First-principles data

Crystal & Symmetry & System & Theory & Remark & Result \\
\hline
cubic InH$_{3}$ & Pm$\bar{3}$m & - & PBE & - & ρ 3.400 g/cm3; average nearest-neighbour interatomic distance 1.930 Å; lattice constant a 3.861 Å; average distance from the In site to its 6 nearest neighbors 1.930 Å \\
trigonal InCaLiF$_{6}$ & P$\bar{3}$1c & - & PBE & - & conduction-band effective mass 0.68 mₑ \\
trigonal WNbSe$_{4}$ & P$\bar{3}$m1 & under biaxial strain of -2.4% in the (0001) plane & GFN1-xTB (tight binding) & - & near-Fermi-level density of states (DOS, window half-width ≈ 0.4 eV) 0.617 states/eV per atom; E$_{strain}$ 9.635 meV/atom; half-trace of the in-plane stress tensor (compression negative) -3.668 GPa \\
monoclinic ReMoW$_{2}$Te$_{8}$ & Pm & under biaxial strain of -0.8% in the (001) plane & PBE+D3(BJ) & - & lattice constant a 6.231 Å; unit cell dimension b 3.423 Å; lattice parameter c 13.81 Å; ρ 9.443 g/cm3; average nearest-neighbour interatomic distance 2.719 Å; distance from tungsten to the closest atom in its first coordination shell 2.678 Å \\
orthorhombic Ti$_{2}$SrBaO$_{6}$ & Amm2 & under biaxial strain of +1.5% in the (001) plane & PBE & - & largest Ba–ligand distance in the first coordination shell 2.916 Å; ε$_{zz}$ (z normal to the (001) plane) -2.318 % \\
monoclinic InP$_{2}$N$_{3}$ & Cm & - & PBE & - & bulk modulus B$_{0}$ 99 GPa \\
monoclinic Ge$_{2}$Sn$_{2}$S$_{3}$Se & Pm & P = 4 GPa & PBEsol & - & largest S–ligand distance in the first coordination shell 2.929 Å; volume strain ε$_{V}$ -6.820 % \\
B2 TiCu & Pm-3m & started as P4/mmm & BLYP & - & calculated band-gap energy 0.0 eV \\
monoclinic Nb$_{2}$Ta$_{2}$S$_{5}$Te$_{3}$ & Cm & - & PBE+D3(BJ) & doubtful & near-Fermi-level density of states (DOS, window half-width ≈ 0.4 eV) 0.726 states/eV per atom \\
tetragonal LaCa$_{2}$CP & P4mm & - & PBEsol & - & volume 25 Å³/atom \\
hexagonal CoY$_{2}$Sb$_{2}$ & P6$_{3}$/mmc & - & PBE & - & net spin moment 0.2 μB per atom \\
Hf2ZrSiO8 & Cmmm & - & PBEsol & - & harmonic average of the effective mass of holes over crystal directions 2.233 mₑ \\